Calculated properties

Pt(111) with 5.6 Cl per nm² on its terrace, etch step *PtCl2 + *Cl → PtCl3(g) (the Pt is an adatom, and takes Cl from the terrace), 1.07 nm² cell
functional: r²SCAN+rVV10
remark: its electronic state is in doubt
Bader charge of the reacting Pt at the TS: 0.51 e
Bader charge of the reacting Cl at the TS: -0.37 e